Simulation summary

initially bare W(110), then modified (added H: 28.3 per nm²), recoil ejection of H from the surface, kick along the outward normal to the H atom, which has 1 H-W bond to the surface and is outermost, 0.85 nm² cell at 0 K, one trajectory after a recoil of 2.563 eV by r²SCAN molecular dynamics → gain in potential energy (at 2.6 fs) 0.94 eV, gain in potential energy (at 6.39 fs) 1.99 eV, gain in potential energy (at 12.83 fs) 2.30 eV, gain in potential energy (at 22.17 fs) 2.31 eV, gain in potential energy (at 31.54 fs) 2.31 eV
Si(111), with one OH on each top Si atom, recoil ejection of H from the surface, kick along the outward normal to the H atom, which has 1 H-O bond to the surface and lies 0.01 Å below the highest atom, 1.15 nm² cell at 0 K, one trajectory after a recoil of 5.394 eV by r²SCAN molecular dynamics → gain in potential energy (at 1.76 fs) 1.61 eV, gain in potential energy (at 4.14 fs) 3.73 eV, gain in potential energy (at 9.08 fs) 4.53 eV, gain in potential energy (at 16.5 fs) 4.23 eV
clean Pt(111), one impact of a neutral 14.3 eV Xe atom, incident at 45° from the normal, on a line that passes 1.30 Å from Pt at the top and 0.93 Å from Pt at the top, slab at 0 K, depths below the host's highest atom, negative above it by r²SCAN molecular dynamics (remark: one trajectory, not a mean) → gain in potential energy (at 89.9 fs) 5.50 eV, gain in potential energy (at 131.4 fs) 4.51 eV, gain in potential energy (at 171.6 fs) 3.72 eV, gain in potential energy (at 229.9 fs) 4.35 eV, gain in potential energy (at 268.9 fs) 3.54 eV, gain in potential energy (at 309.7 fs) 2.70 eV
Si0.5Ge0.5(100)-(2×1), with one H on each dimer atom, then modified (added HCl: 3.3 per nm²), recoil ejection of GeH2 from the surface, kick along the outward normal to the group GeH2 as a whole, which has 2 Ge-Ge bonds to the surface and whose Ge lies 3.37 Å below the highest atom, 1.22 nm² cell at 0 K, one trajectory after a recoil of 5.147 eV by r²SCAN molecular dynamics → gain in potential energy (at 249.87 fs) 3.60 eV, gain in potential energy (at 304.87 fs) 3.74 eV, gain in potential energy (at 355.47 fs) 3.79 eV, gain in potential energy (at 406.07 fs) 3.58 eV
bare Cu(111), one impact of a neutral 50 eV Ar atom, incident along the normal, aimed at a point 0.1 Å from the highest Cu atom, on a line that passes 0.10 Å from Cu at the top and 1.36 Å from Cu 2.1 Å below the top, slab at 0 K, depths below the host's highest atom, negative above it by r²SCAN molecular dynamics (remark: one trajectory, not a mean) → gain in potential energy (at 166.5 fs) 21.37 eV
clean monoclinic HfO$_{2}$($\bar{1}$11) surface, one impact of a neutral 15 eV Ar atom, incident along the normal, aimed at a point 0.1 Å from the middle of the widest gap between the top atoms, on a line that passes 0.30 Å from O 2.0 Å below the top and 1.78 Å from Hf 1.5 Å below the top, slab at 0 K, depths below the host's highest atom, negative above it by r²SCAN molecular dynamics (remark: one trajectory, not a mean) → gain in potential energy (at 1.3 fs) -0.04 eV, gain in potential energy (at 8.9 fs) 0.00 eV, gain in potential energy (at 16.6 fs) 0.35 eV, gain in potential energy (at 24.4 fs) 1.59 eV, gain in potential energy (at 33 fs) 5.16 eV, gain in potential energy (at 42.1 fs) 10.25 eV
free sheet of graphene, one impact of a neutral 25 eV Ar atom, incident along the normal, on a line that passes 1.10 Å from C at the top and 1.11 Å from C at the top, slab at 0 K, depths below the host's highest atom, negative above it by r²SCAN molecular dynamics (remark: one trajectory, not a mean) → gain in potential energy (at 1.2 fs) -0.02 eV, gain in potential energy (at 7.1 fs) 0.38 eV, gain in potential energy (at 13.2 fs) 3.32 eV, gain in potential energy (at 20.2 fs) 12.17 eV, gain in potential energy (at 22 fs) 13.87 eV, gain in potential energy (at 48.9 fs) 12.41 eV
rearranged form of amorphous SiO2 with F, one impact of a neutral 35 eV Ar atom, incident along the normal, aimed at a point 0.1 Å from the middle of the widest gap between the top atoms, on a line that passes 1.84 Å from F 0.5 Å below the top and 1.56 Å from O 1.2 Å below the top, slab at 0 K, depths below the host's highest atom, negative above it by r²SCAN molecular dynamics (remark: the total energy wasn't well conserved; one trajectory, not a mean; a learned potential made the glass) → gain in potential energy (at 33 fs) 3.96 eV, gain in potential energy (at 38.9 fs) 7.89 eV, gain in potential energy (at 48.6 fs) 17.02 eV, gain in potential energy (at 76.9 fs) 20.07 eV, gain in potential energy (at 207.7 fs) 17.91 eV, gain in potential energy (at 318.2 fs) 14.34 eV
rearranged amorphous Si$_{3}$N$_{4}$ with NH$_{2}$ and NH groups, one impact of a neutral 25 eV Ar atom, incident along the normal, on a line that passes 1.12 Å from N 4.2 Å below the top and 0.41 Å from Si 5.2 Å below the top, slab at 0 K, depths below the host's highest atom, negative above it by r²SCAN molecular dynamics (remark: the total energy wasn't well conserved; one trajectory, not a mean; a learned potential made the glass) → gain in potential energy (at 1.2 fs) -0.01 eV, gain in potential energy (at 7.1 fs) 0.06 eV, gain in potential energy (at 13 fs) 0.27 eV, gain in potential energy (at 19 fs) 0.57 eV, gain in potential energy (at 25 fs) 0.91 eV, gain in potential energy (at 31.1 fs) 2.16 eV